formula	case	theory	remark	defect level (+1/0) above EV of silicon [eV]	(+1/0) charge transition level below the CBM of Si [eV]	Fermi level above the amorphous SiO2 VBM at which charge states +1 and 0 have equal formation energy [eV]	Ec − E(+1/0), amorphous SiO2 [eV]	defect level (0/-1) above EV of silicon [eV]	(0/-1) charge transition level below the CBM of Si [eV]
near-interface Si vacancy in SiO2/Si(110)	6.7 Å into the Si from interface 1, at a site bonded to 4 Si	HSE06	one site in one model; this method missed its lab check	0.19	0.93	3.74	3.73	0.67	0.46